{"formula": "orthorhombic silicon diarsenide", "sg": "Pbam", "xc": "r2SCAN+rVV10", "shear modulus [GPa]": 18, "Young's modulus [GPa]": 43}
{"formula": "trigonal Al2Co3Sc", "sg": "P-3m1", "xc": "r2SCAN", "formation energy [eV per atom]": -0.44}
{"formula": "Sr2WO5", "sg": "Pnma", "xc": "HSE06", "magnetic moment [μB per atom]": 0.00}
{"formula": "GeV4Se4S4", "sg": "F-43m", "xc": "r2SCAN", "formation energy [eV per atom]": -0.96}